First-principles data

crystal & case & functional & remark & result \\
\hline
a-SiO$_2$ with OH coverage of 4.1 nm⁻² & C atom (in C6H15O3Si; bonded to 3 H and C; one of 3 alike) of the adsorbed product of the step O-H* + Si(OEt)4 → O-Si(OEt)3* + EtOH, coverage 0.69 per nm² & r2SCAN+rVV10 & one small patch, and a learned potential made the glass; the surface is metastable, as it has a lower form; the product may have lower forms & C–H bond length 1.09 Å; C–C bond length 1.51 Å; height relative to the topmost heavy atom of the surface before adsorption 1.5 Å \\
hydroxylated α-Al$_2$O$_3$(0001) slab carrying 15.3 bridging OH groups per square nanometer of surface & C atom (in C7H9Ru; bonded to H, 2 C and Ru; one of 4 alike) of the adsorbed product of the step O-H* + Ru(EtCp)2 → O-Ru(EtCp)* + EtCpH, coverage 0.73 per nm² & r2SCAN+rVV10 & the product may have lower forms & C–H bond length 1.08 Å; C–C bond length 1.44 Å; C–Ru bond length 2.09 Å; height relative to the topmost heavy atom of the surface before adsorption 3.1 Å \\
Si(100)-(2×1), with one Cl on each dimer atom & C atom (in C2H6Al; bonded to 3 H and Al; one of 2 alike) of reacted AlMe3 (split into C2H6AlCl (with Cl from the slab, with no bond to the surface) and CH3 (on Si)), coverage 0.85 per nm² & r2SCAN+rVV10 & other products may be lower & C–H bond length 1.09 Å; C–Al bond length 1.94 Å; height relative to the topmost heavy atom of the surface before adsorption 3.2 Å \\
hydroxylated ($\bar{1}$11) surface of monoclinic HfO$_2$ with 2.3 terminal and 2.3 bridging OH groups per nm² & C atom (in C6H17HfN2O; bonded to 3 H and C; one of 2 alike) of the adsorbed product of the step O-Hf(NEtMe)3* + H2O → O-Hf(NEtMe)2(OH)* + HNEtMe (earlier: Hf(NEtMe)4 binds at O-H and loses NEtMe as HNEtMe), coverage 0.76 per nm² & r2SCAN+rVV10 & the product may have lower forms & C–H bond length 1.09 Å; C–C bond length 1.53 Å; height relative to the topmost heavy atom of the surface before adsorption 3.6 Å \\